an uncharged 180° domain wall in an SnS-type monolayer of SnTe, at +4% strain along the armchair axis with the other axis held, started on a row with an upper metal, two walls per 10 cells by r2SCAN+rVV10 (remark: not checked against measurements; the wall may be at a saddle, and functionals differ widely) => domain wall energy (negative if stripe domains are favored) 46.20 meV/Å, wall width (from the steepest gradient between rows) 9.2 Å, maximum polar displacement between domain walls normalized to the single-domain value 0.98
uncharged 180° domain wall in an NbOI2-type monolayer of NbOBr2, at +4% strain along the metal-oxygen chain axis with the other axis held, started within a pair of chains, two walls per 2 cells by r2SCAN+rVV10 (remark: not checked against measurements; the wall may be at a saddle, and functionals differ widely) => domain wall energy (negative if stripe domains are favored) 2.81 meV/Å, maximum polar displacement between domain walls normalized to the single-domain value 0.99
an uncharged 180° domain wall in an NbOI2-type monolayer of NbOCl2, started within a pair of chains, two walls per 2 cells by DFT-PBEsol (remark: not checked against measurements; the wall may be at a saddle, and functionals differ widely) => domain wall energy (negative if stripe domains are favored) 0.92 meV/Å, maximum polar displacement between domain walls normalized to the single-domain value 0.97
uncharged 180° domain wall in an SnS-type monolayer of GeS, started between two rows, two walls per 10 cells by r2SCAN+rVV10 (remark: not checked against measurements; the wall may be at a saddle, and functionals differ widely) => domain wall energy (negative if stripe domains are favored) 175.36 meV/Å, wall width (from the steepest gradient between rows) 2.1 Å, maximum polar displacement between domain walls normalized to the single-domain value 1.04